1. a-InGaZnO (In:Ga:Zn = 1:4:1), O atom (bonded to 3 Ga; 2.94 Å from the defect) at interstitial H (charge +1; as a hydroxyl; nearest metals Ga at 2.4 Å, Ga at 2.4 Å, Zn at 2.4 Å, Ga at 2.8 Å and Zn at 3.1 Å): DFT (r2SCAN) (remark: such values missed their lab check; a learned potential made the glass) ¹⁷O quadrupolar coupling constant C_Q 4.62 MHz, electric field gradient asymmetry parameter 0.77
2. a-InGaZnO (In:Ga:Zn = 3:1:1), O atom (bonded to 2 In and 1 Zn at 1.93 to 2.11 Å), defect-free, quenched sample 8: LAK on r2SCAN geometries (remark: such values missed their lab check; a learned potential made the glass) ¹⁷O quadrupolar coupling constant C_Q 3.89 MHz